{"compound": "O monovacancy close to the am-SiO2/beta-Ga2O3(010) heterointerface", "system": "3.1 Å into the amorphous SiO2 from interface 1, at a site bonded to 2 Si", "method": "hybrid DFT (HSE06)", "remark": "one site in one model; a nearby site is lower; a lower state of another sort isn't counted; this method missed its lab check", "transition level above valence band of β-Ga2O3 (+2/0) [eV]": 2.11, "transition level below conduction band of β-Ga2O3 (+2/0) [eV]": 2.08, "transition level above valence band of amorphous SiO2 (+2/0) [eV]": 2.52, "transition level below conduction band of amorphous SiO2 (+2/0) [eV]": 4.95}
{"compound": "zinc-blende ZnO doped with 8.33% Li on the cation sublattice and compensated by 4.17% vacancies on the O sublattice", "system": "stress-free, one quasi-random Zn44Li4O46 cell", "method": "r²SCAN+rVV10", "remark": "not checked against measurements", "lattice constant a [Å]": 4.544}
{"compound": "amorphous InGaZnO_x (In/Ga/Zn molar ratio 1/4/1)", "system": "O atom (bonded to 1 In, 2 Ga and 1 Zn; 3.68 Å from the defect) at an O vacancy (charge +2; the missing O was bonded to 2 Ga and 1 Zn; nearest metals Ga at 2.0 Å, Ga at 2.3 Å, Ga at 2.6 Å, Zn at 2.7 Å and In at 3.4 Å)", "method": "HSE06 on r²SCAN geometries", "remark": "such values missed their lab check; a learned potential made the glass; includes a lasting rearrangement of the glass", "quadrupole coupling C_Q of ¹⁷O [MHz]": -2.33}
{"compound": "anatase TiO2 (I41/amd) with a 1.56% Sb fraction on the Ti sublattice (4.6×10²⁰ cm⁻³)", "system": "periodic array of neutral dopants, at the undoped r2SCAN lattice, no spin-orbit coupling", "method": "TASK on r²SCAN geometries", "remark": "the same calculation in HSE06 missed its lab check", "optical effective mass along c (undoped host with as many electrons in rigid bands) [m_e]": 5.26, "optical effective mass perpendicular to c (undoped host with as many electrons in rigid bands) [m_e]": 0.570}
{"compound": "elementary step *SiF3I → *SiF2I + *F on the Ni/Si-terminated (010) facet of NiSi in the cell setting with b < a < c", "method": "harmonic transition-state theory on RPBE//rev-vdW-DF2", "remark": "the path may rise further; only an estimate, as no saddle converged", "log10 of the backward rate constant in s⁻¹ (300 °C, per site at unit coverages)": 1.5, "log10 of the reaction probability per collision from the gas (300 °C)": -10.6}
{"compound": "V at the Σ3 (112)[1-10] symmetric tilt grain boundary of bcc Mo", "system": "one solute atom per 0.73 nm²", "method": "DFT-PBEsol", "remark": "only its sign in r2SCAN was checked against measurements", "Rice-Wang change in the work of separation per solute atom (negative if embrittling) (solute at its most stable site on either fracture surface) [eV]": -0.17}
{"compound": "amorphous InGaZnO_x (In/Ga/Zn molar ratio 3/2/1)", "system": "In atom (with a share of the trapped electrons; neighbours O at 2.22, 2.23, 2.27, 2.43 and 2.58 Å; nearest metal Ga at 2.88 Å; 1.66 Å from the defect) at an O vacancy (charge 0; the missing O was bonded to 1 In and 2 Ga; nearest metals In at 1.7 Å, Ga at 1.8 Å, Ga at 2.6 Å, Ga at 3.1 Å and In at 3.8 Å)", "method": "LAK ΔSCF on r²SCAN geometries", "remark": "not checked against measurements; a learned potential made the glass", "core-level In 3d binding-energy shift (relative to its element's mean in the defect-free film) [eV]": 0.26}
{"compound": "β-Si3N4(0001) with 6.0 Si–H bonds and 6.0 NH groups per nm²", "system": "recoil ejection of N from the surface, kick along the outward normal to the N atom, which has 3 N-Si bonds to the surface and lies 1.01 Å below the highest atom, 1.50 nm² cell at 0 K", "method": "DFT (r2SCAN)", "remark": "not checked against measurements", "frozen-atom removal energy (to take neutral N far away with every atom frozen) [eV]": 11.14}